DFT results

formula	space group	theory	remark	net magnetic moment μ [Bohr magnetons per atom]
RbHf₃N₄	P6₃mc, no. 186	DFT (r2SCAN)	the magnetic order is undecided	0.06
BaAl₅Si₂	P4/mmm, no. 123	DFT (PBEsol)	-	0.00
Ca₃MoRe₄O₂₀	Cc, no. 9	DFT (r2SCAN)	-	0.00
Cs₃NbTe₄	Pnma, no. 62	hybrid DFT (HSE06)	-	0.00
RbSnCl₃ (rubidium tin trichloride)	Pnma, no. 62	DFT (PBEsol)	-	0.00
GeTa₂O₆	Cc, no. 9	DFT (r2SCAN)	-	0.00
Tm₆AgTe₂	P6̄2m, no. 189	DFT (PBEsol)	4f moments left out	0.00
MoSb2S	P21/m	DFT (r2SCAN)	-	0.00
TaNb₂Ge₂C₂	P6₃/mmc, no. 194	DFT (r2SCAN)	-	0.00
ordered HfSn₀.₅Ge₀.₅O₄	I4̄2m, no. 121	DFT (r2SCAN)	-	0.00
BaCd₄Al₁₂Se₉S₁₂	Fmm2, no. 42	DFT (r2SCAN)	-	0.00
Ti₄GaAs	P6̄m2, no. 187	DFT (r2SCAN)	-	0.00
Cu₄ZnAl	P4/nmm, no. 129	DFT (r2SCAN)	-	0.00
ordered Mg₀.₈Cd₀.₂Te	I4̄, no. 82	HSE06+D3	-	0.00
LaPd₁₅Bi₄	P4/mmm, no. 123	DFT (r2SCAN)	-	0.00
Sc₂In(AsO₄)₃	Imma, no. 74	DFT (r2SCAN)	-	0.00
Li3Ga7N8	Pmc21	DFT (r2SCAN)	-	0.00
Y₄HfN₅	C2/m, no. 12	DFT (r2SCAN)	-	0.00
CsKAgSeCl	Cmc21	r2SCAN+rVV10	-	0.00
IrBe	P6̄m2, no. 187	DFT (r2SCAN)	-	0.00
Ti₁₅S₂₈	R32, no. 155	r2SCAN+rVV10	-	0.00
MnV₂S₃	Immm, no. 71	DFT (r2SCAN)	-	0.00
K₂Cd₂AsI₃	P4̄m2, no. 115	r2SCAN+rVV10	-	0.00
Ni₄Ga₃Sb	Im3̄m, no. 229	r2SCAN+rVV10	-	0.00